r2SCAN on HSE06 geometries predicts that a tantalum-for-hafnium substitution neighboring an yttrium-for-hafnium substitution in o-HfO₂ in No. 29 (charge -1, spin 1/2, about C1 symmetry, nucleus: Ta with 7 O at 1.95 to 2.29 Å, part of the defect and with the most spin) (remark: transition-metal guests' couplings missed their lab check; the electron may be partly the host's own; the orbital term is left out, and may be large; the isotropic part lacks core polarization; in a test radical the isotropic part was over 25% off the all-electron value) has an axial component b of the ¹⁸¹Ta hyperfine tensor (A∥ = A_iso + 2b) of -63.2 MHz.
r2SCAN molecular dynamics gives one impact of a neutral 5 eV H atom on clean (100) surface of Si₀.₅Ge₀.₅ with a p(2×2) arrangement of buckled dimers (impinging along the normal, 0.1 Å from the highest Si atom, its line 0.10 Å from an Si 0.9 Å down and 1.97 Å from an Ge 3.1 Å down, 0 K slab, depth counted downward from the host's highest atom, negative above it) (remark: one trajectory, not a mean) an instantaneous projectile kinetic energy (t = 0.3 fs) of 5.14 eV, an instantaneous projectile kinetic energy (t = 2.3 fs) of 5.47 eV, an instantaneous projectile kinetic energy (t = 4.2 fs) of 6.48 eV, an instantaneous projectile kinetic energy (t = 6 fs) of 4.64 eV, an instantaneous projectile kinetic energy (t = 6.9 fs) of 0.26 eV and an instantaneous projectile kinetic energy (t = 9.1 fs) of 6.11 eV.
rev-vdW-DF2 gives C at a subsurface interstitial site of the Si-terminated C49-TiSi₂(021) surface (axes a < c < b, 1.2 C atoms/nm², most stable site 2.37 to 4.73 Å deep) (remark: the real surface would probably be partly covered by its own adatoms) a lowest of the three C normal-mode frequencies in a rigid host of 631 1/cm, an intermediate frequency among the three frozen-host vibrational modes of the carbon atom of 671 1/cm and a highest of the three vibrational frequencies of C (host atoms fixed) of 738 1/cm.
r2SCAN predicts that a Zn atom (bonded to 4 O; to 5 O without the defect; 3.97 Å from the defect) at interstitial H (charge -1; as H on metal; nearest metals Ga at 1.6 Å, Zn at 1.7 Å, Zn at 2.7 Å, Ga at 2.7 Å and Ga at 3.2 Å) in amorphous oxide of Ga and Zn in the atomic ratio 1:1 (remark: not checked against measurements; a learned potential made the glass; usually not the lowest form at this charge; includes a lasting rearrangement of the glass; without the cell's charged background, about 0.2 eV higher per unit of positive charge; with the core hole its sign may differ) has an initial-state Zn 1s core-level shift (CLS) from the mean Zn binding energy in the defect-free film of 0.29 eV and a Zn 1s binding energy shift without final-state effects, relative to the same atom in the absence of the defect of 0.06 eV.
r2SCAN with half a core hole predicts that an O atom (neighbours Zn at 2.05 Å (which has 4 O), In at 2.15 Å (6 O), In at 2.17 Å (6 O), In at 2.20 Å (3 O); 3.39 Å from the defect) at an O vacancy (charge 0; the missing O was bonded to 1 In and 2 Ga; nearest metals In at 1.5 Å, Ga at 1.7 Å, Ga at 2.8 Å, Zn at 3.2 Å and Zn at 3.3 Å) in amorphous mixed oxide of indium, gallium and zinc in the atomic proportions 2:1:1 (broadening width 1 eV, energies corrected to reproduce the experimental peak in ZnO) (remark: such values missed their lab check; a learned potential made the glass) has an O K-edge onset energy (σ = 0.25 Mb) of 531.31 eV, an O K-edge XAS centroid (528–548 eV) of 538.36 eV, a position of the 1st of 4 absorption peaks at the O K edge of 533.9 eV, a hν at the 2nd of 4 O K-edge absorption maxima of 537.3 eV, an E_peak (O K-edge absorption, peak 3 of 4) of 540.9 eV and an O K-edge NEXAFS peak position (4th of 4) of 545.9 eV.
r2SCAN on r2SCAN+rVV10 geometries gives an N atom (in C9H17HfN2; bonded to 2 C and Hf; N-C 1.45 to 1.46 Å, N-Hf 2.04 Å) of reacted HfCp(NMe2)3 (split into C9H17HfN2 (on O) and C2H6N (on Sn)) on SnO₂(110) (rutile, clean surface) (0.78 nm⁻² coverage) (remark: other products may be lower) an initial-state Bader charge of N (no core hole) of -1.27 e, a Bader atomic charge q(N) in the core-hole final state, hole charge counted of -1.20 e and a gain in QTAIM electron population of the adsorbate due to the core hole (exaggerates the charge transfer) of 0.25.
LAK on r2SCAN geometries predicts that a Ga atom (bonded to 5 O at 1.85 to 1.99 Å) in amorphous oxide of In and Ga in the atomic ratio 1:5 (pristine, quenched model 8) (remark: such values missed their lab check; a learned potential made the glass; the sign means little, as η is near 1) has a C_Q(⁷¹Ga) of -18.1 MHz.
PBEsol predicts that the band of the Mo-S stretch of S bonded to Ge and Mo (one mode per cell) at the reacting site after the step S-H* + MoO2Cl2 → S-MoO2Cl* + HCl on Ge(100)-(2×1) with coadsorbed SH and H (one pair per dimer, all SH along one edge of the dimer row) (cell covering 1.3 square nanometres) (remark: not checked against measurements; the product may have lower forms; rough, from few k-points) has an IR intensity per cell summed over both in-plane directions of 180 km/mol.
r2SCAN gives one impact of a neutral 35 eV Ar atom on clean Si(100)-p(2×2) asymmetric-dimer surface after addition of 10.2 Cl/nm² (incident along the normal, aimed at a point 0.1 Å from the middle of the widest gap between the top atoms, trajectory axis 0.29 Å from Cl sitting 1.1 Å below the top and 0.60 Å from Si sitting 3.0 Å below the top, slab temperature 0 K) (remark: not checked against measurements; one trajectory, not a mean) a residual energy change ΔE (relaxed slab and departed species at rest minus unperturbed slab and free projectile) of 5.83 eV.
PBEsol on r2SCAN+rVV10 geometries gives a shorted capacitor of polar (Pca21) Hf0.5Zr0.5O2 (001) on Ti-ended TiN(111) and under W(110) (8 cation planes thick, ordered alloy, rock-salt TiN and bcc W strained to fit the film, abrupt single-domain model, polarization counted from cubic fluorite, polarized toward the top interface) (remark: not checked against measurements) a through-thickness electric field in the film (positive along P, negative against it) of 5.1 MV/cm.
r2SCAN-D4//ωB97X-D3(BJ) gives the bimolecular gas-phase abstraction step NH₂ + Zn(CH₃)₂ → NH₃ + Zn(CH₂)(CH₃) an enthalpy change of the reaction at 298 K of -29.0 kJ mol⁻¹.
LC-ωPBE-D3(BJ)/SMD//B3LYP-D4 predicts that aqueous-phase Si–O bond scission by HF + H₃O⁺ in the SiO₂ model cluster SiF₃-OSiF₃ (1 M pre-complexed etchant, +3 explicit H2O, associative route) (remark: this method missed its lab check) has a G(product complex) − G(separated reactants) at 25 °C of 27.9 kJ mol⁻¹.
PW6B95-D3(BJ) on a saddle from the learned potential OrbMol-v2 gives the gas-phase silylation NbCp(CO)4 + SiH4 → Nb(SiH3)(CO)4 + CpH (remark: not checked against measurements; DFT didn't confirm this saddle) a singlet TS electronic energy with respect to the isolated reactants of 292.4 kJ mol⁻¹.
HSE06 predicts that a hafnium-for-gallium substitution in Ga₇AlAs₈ in No. 216 (ordered alloy, 24g site with 4-fold As coordination, mean distance 2.46 Å, atoms exchanged with the pure elemental phases) (remark: a hybrid suits this metal reservoir poorly; not checked against measurements) has a formation energy (E_F = E_g/2) of 0.69 eV, a defect charge state q (E_F at midgap) of 1 e, a defect formation energy of the +1 charge state for E_F at the valence band edge of -0.06 eV and a defect formation energy of the 0 charge state for E_F at the valence band edge of 1.26 eV.
r2SCAN gives V_N near the Al₀.₅Ga₀.₅N/GaN(0001) interface, with the Al₀.₅Ga₀.₅N pseudomorphic (6.1 Å inside GaN from its N-polar (0001̄) interface with Al₀.₅Ga₀.₅N (interface 2), bonded to 4 Ga) (remark: one site in one model; the same calculation in HSE06 missed its lab check) a defect effective U parameter centered on charge state +2 of -0.04 eV, a defect effective U parameter centered on charge state +1 of 2.54 eV and a defect effective U parameter centered on charge state 0 of 0.15 eV.
r2SCAN+rVV10 predicts that a single Au adatom at a close-packed step of fcc Co(100) (remark: this method missed its lab check on barriers) has a terrace hopping barrier, upper terrace of 0.403 eV, a hopping activation energy along the base of the step of 0.185 eV, a step-descent barrier by hopping, from the upper step edge of 0.541 eV, an ESB for a descending hop (descent transition state relative to terrace transition state) of 0.120 eV, an energy barrier for an adatom at the upper step edge to descend by exchange with a step-edge atom of 0.793 eV and a ΔE_ES for the exchange mechanism, E_TS(descent) − E_TS(terrace) of 0.372 eV.
DD-r2SCAN gives a vanadium-for-silicon substitution neighboring fluorine at an interstitial site in 4H-SiC (lowest formation energy configuration for each q) (remark: not checked against measurements) an E(−/2−) - E_VBM of 2.46 eV, a pressure dependence of the (-1/-2) level above E_V, d(E_T − E_V)/dP of 15 meV/GPa and a linear pressure coefficient of E_CBM − ε(-1/-2) of -12 meV/GPa.
r2SCAN gives the recoil ejection of AlCl2 from the surface of aluminum (110) (clean starting surface, added chlorine coverage 8.9 nm⁻²) (center-of-mass impulse on AlCl₂ along the outward normal, with its Al atom 1.66 Å below the highest atom and 2 Al-Cl bonds to the substrate, cell area 0.90 nm², T = 0 K) a mean d_Al-Cl to the surface prior to the kick of 2.22 Å, a mean d_Al-Cl within the group before the kick of 2.10 Å, a net Bader (AIM) charge on the group in the pre-recoil state of 0.78 e, an atoms-in-molecules (AIM) charge on the kicked Al before the impulse of 2.38 e and a mean Bader charge on the bonded Cl neighbors before the kick of -0.84 e.
r2SCAN gives S on N's site next to interstitial N in wurtzite AlN in P63mc (charge 0, Cs symmetry, atom: the defect's S, with 1 N and 4 Al as neighbours) a largest eigenvalue of the on-site force-constant matrix (all other atoms held fixed) of 37.4 eV/Å², an intermediate principal value of the onsite force-constant tensor Φ_ii (all other atoms clamped) of 30.5 eV/Å² and a minimum principal value of the onsite force-constant tensor Φ_ii (all other atoms clamped) of 4.15 eV/Å².
r2SCAN gives F interstitial at the (112) CTB in Nb in No. 229 (after in-plane rigid-body translation from the ideal configuration) (remark: not checked against measurements; may be too low, as whole planes slid; may not be converged with the cell's size) a segregation energy at the lowest-energy site in the fault (negative = bound) of 0.166 eV.
harmonic transition-state theory on r2SCAN+rVV10//rev-vdW-DF2 gives the reaction TaCp(NH)(CO)2* → TaCp(CO)2* + NH* on N-terminated ε-TaN(10-11) (remark: the same calculation in rev-vdW-DF2 missed its lab check on barriers; the barrier may be far too high, as the path may not begin at the reactant's lowest pose; only an estimate, as no saddle converged) a log10 of the forward rate coefficient in s⁻¹ at 200 °C of 5.6, a log10 of the forward rate coefficient in s⁻¹ at 300 °C of 6.9 and a log10 of the forward rate coefficient in s⁻¹ at 400 °C of 7.8.
HISS predicts that arsenic vacancy near the Al₂O₃/In₀.₅Ga₀.₅As(110) interface (distance into In₀.₅Ga₀.₅As from interface 2 of 9.1 Å, interface 2 being the lower (110) face of In₀.₅Ga₀.₅As against Al₂O₃, neighbours 2 Ga + 2 In) (remark: one site in one model; shallow levels aren't counted) has a thermodynamically stable charge state for all Fermi levels in the In₀.₅Ga₀.₅As gap of 1 e.
r2SCAN+rVV10//rev-vdW-DF2 predicts that the reaction O3* → O2* + O* on Ru(0001) precovered with 1.9 (MeCp) per nm² (1.59 nm² cell) (remark: the same calculation in rev-vdW-DF2 missed its lab check on clean surfaces' barriers; no saddle, as the path falls straight to the products; a reactant or product has no intact minimum) has an energy of the highest point on the proposed path relative to the gas-phase reactant of -4.20 eV.
ωB97M-V/SMD//B3LYP-D4 gives the aqueous oxidation of the Ge-Si bond of Ge(OH)2-Si on an edge of a ten-atom cage cut from silicon and capped with H, as on a (100) face, with Si elsewhere (a cluster model of SiGe) by peracetic acid (3 additional explicit waters, etchant concentration 1 mol L⁻¹, via a stepwise oxidation mechanism, not the lowest route located) (remark: this method missed its lab check; probably too high, as this functional overestimates saddles with a long O-O bond; ωB97M-V's barriers for Ge and SiGe are far above those from measured etch rates) an activation free energy at 25 °C (largest rise from the reactants or any earlier minimum) of 92.8 kJ mol⁻¹.
RPBE gives lattice diffusion of Nb in Cu (remark: the same calculation in r2SCAN missed its lab check) an activation energy of diffusion, E_a, with any defect formation energy included of 1.59 eV.
r2SCAN-D4/SMD//B3LYP-D4 predicts that the aqueous cleavage of the Si-O bond of Si(OSiH3)(CH3)2-OSiH3 (a cluster model of a low-k organosilicate) by two HF (3 further explicit waters, etchant at 1 mol/L, its parts already together, direct path with no adduct) (remark: this method missed its lab check; the change with temperature is unreliable) has a log10(k_Eyring/s⁻¹) per bond at 80 °C with 1 mol/L pre-associated etchant of 0.7.
optB88-vdW//rev-vdW-DF2 predicts that the reaction Ti(N(CH3)2)2Cl2* → Ti(N(CH3)2)2Cl* + Cl* on Si/Ti-terminated Ti5Si3(0001) (remark: the same calculation in rev-vdW-DF2 missed its lab check; the program warned about an electronic state; the barrier may be far too high, as the path may not begin at the reactant's lowest pose; it probably has a faster way to split) has a transition-state energy relative to the adsorbed reactant of 0.54 eV and a saddle-point energy with respect to the gaseous reactant of -2.92 eV.
ωB97X-D3(BJ) gives the transition state for the gas-phase protolysis reaction HfH(CH₃O)₃ + H₂ → HfH₂(CH₃O)₂ + CH₃OH (singlet pathway) a breaking hafnium–oxygen bond distance of 2.16 Å, a Mayer bond order of the scissile hafnium–oxygen bond of 0.52, a d(H–H) of the breaking bond of 1.06 Å, a Mayer bond order for the hydrogen–hydrogen bond being cleaved of 0.44, a Hf-H distance (forming bond) of 2.09 Å and a MBO of the forming Hf–H bond of 0.47.
HSE06 gives polar orthorhombic (Pca21) HfO2 with Y on 3.12% of the cation sites and P on 3.12% of the cation sites (stress-free, one quasi-random Hf30YPO64 cell) (remark: not checked against measurements) a direction-averaged optical permittivity of 4.33.
ωB97M-V/C-PCM//B3LYP-D4 predicts that the aqueous Si(OH)₂F-OSiH₃ + F⁻ reaction (Si–O cleavage, SiO₂ cluster model) (with 2 extra explicit water molecules and 1 M etchant, via an associative route) (remark: this method missed its lab check; the change with temperature is unreliable) has a log10 of the Eyring rate constant per bond (s⁻¹) at 80 °C and 1 M etchant of 4.7.
r2SCAN+rVV10 gives the polar Pca2₁ phase of ZrO₂ with 6.25 cat.% La and 6.25 cat.% Ta (coherent with the (001) plane of the polar phase at +2% biaxial strain, in its own most stable orientation, one SQS supercell (Zr₂₈La₂Ta₂O₆₄)) a volume/cation of 35.32 Å3 and a mean biaxial stress (tension positive) of 5.6 GPa.
r2SCAN on r2SCAN+rVV10 geometries predicts that a slab model of the orthorhombic Pca21 ZrO₂ (001) surface (free-standing, 12 cation layers) (P_s along c, 1×2 surface mesh, O²⁻ added to and removed from the positive and negative faces respectively, 1 each per 53 Å² cell) (remark: not checked against measurements) has a vacuum level step across the film (positive-polarization side minus negative-polarization side) of -0.17 eV.